Crystal & Space group & System & Theory & Remark & Result \\
\hline
Sc3Pd2Cu & P-3m1 & - & r2SCAN+rVV10 & - & average DOS within approximately ±0.4 eV of the Fermi level 0.653 states/eV per atom \\
hexagonal Ti7NbS8 & P-6m2, no. 187 & - & GFN1-xTB (tight binding) & - & average DOS within approximately ±0.4 eV of the Fermi level 2.493 states/eV per atom \\
rhombohedral Ba6Ni5Se15 & R32, no. 155 & - & r2SCAN & - & average DOS within approximately ±0.4 eV of the Fermi level 0.583 states/eV per atom \\
trigonal NbWSe2Te2 & P3m1, no. 156 & +0.5% (0001) biaxial strain & r2SCAN+rVV10 & doubtful: the average over energy may be far from the value at the Fermi level itself, and can even change the other way & average DOS within approximately ±0.4 eV of the Fermi level 0.434 states/eV per atom \\
orthorhombic Ni4SiGe & Pmn2_1, no. 31 & - & PBEsol & - & average DOS within approximately ±0.4 eV of the Fermi level 0.437 states/eV per atom; Hill shear modulus 60.31 GPa; aggregate Young's modulus Y (VRH) 164.8 GPa; VRH Poisson's ratio 0.366; longitudinal sound speed in the polycrystalline material 5.823 km s⁻¹; shear sound speed (polycrystalline) 2.678 km s⁻¹ \\
orthorhombic RhSn2 & Cmce, no. 64 & +2% (010) biaxial strain & PBEsol & - & average DOS within approximately ±0.4 eV of the Fermi level 0.384 states/eV per atom; energy relative to the unstrained structure 9.804 meV per atom; ⟨σ_∥⟩ (tension positive) 3.715 GPa \\
orthorhombic CaYCo & Cmcm, no. 63 & alternating spin-up and spin-down (100) planes & r2SCAN & - & average DOS within approximately ±0.4 eV of the Fermi level 0.831 states/eV per atom; max. atomic spin moment m_s 1.389 μB; ΔE vs. the FM-initialized calculation 0.45 meV per Co atom \\
SrMgCoGa2 & P4/mmm & spins alternating (001) planes & r2SCAN & doubtful: the average over energy may be far from the value at the Fermi level itself, and can even change the other way & average DOS within approximately ±0.4 eV of the Fermi level 0.503 states/eV per atom \\
Pd3Ni3GeSi5 & P4mm & -1.2% uniaxial strain along [110] & HSE12s & - & average DOS within approximately ±0.4 eV of the Fermi level 0.226 states/eV per atom; energy relative to the unstrained structure 1.497 meV per atom; σ (uniaxial, tension positive) -3.130 GPa \\
trigonal PdAuAl2 & P-3m1, no. 164 & - & LDA & - & average DOS within approximately ±0.4 eV of the Fermi level 0.411 states/eV per atom \\
tetragonal TaCoNiGa & P-42m, no. 111 & - & HSE12s & - & average DOS within approximately ±0.4 eV of the Fermi level 0.218 states/eV per atom; spin polarization around the Fermi energy 8.58 %; max. atomic spin moment m_s 1.771 μB \\
TaSn3Se8 & P-3m1 & on the lattice of TaSn3S8 & r2SCAN+D3(BJ) & - & average DOS within approximately ±0.4 eV of the Fermi level 0.171 states/eV per atom \\
BaVNiAs2 & I-4m2 & spins 120° spiral & PBEsol & - & average DOS within approximately ±0.4 eV of the Fermi level 0.581 states/eV per atom; max. atomic spin moment m_s 1.114 μB; ΔE vs. the state converged from a ferromagnetic initial guess 4.978 meV per V atom \\
triclinic Ir2RhS8 & P-1, no. 2 & - & rSCAN & - & average DOS within approximately ±0.4 eV of the Fermi level 0.323 states/eV per atom \\
triclinic C12H12Br2Cl2AgN2 & P-1, no. 2 & - & r2SCAN+D4 & - & average DOS within approximately ±0.4 eV of the Fermi level 0.091 states/eV per atom \\
trigonal Zr4S2Se5Te & P3m1, no. 156 & +1.5% (0001) biaxial strain & r2SCAN+rVV10 & doubtful & average DOS within approximately ±0.4 eV of the Fermi level 0.214 states/eV per atom \\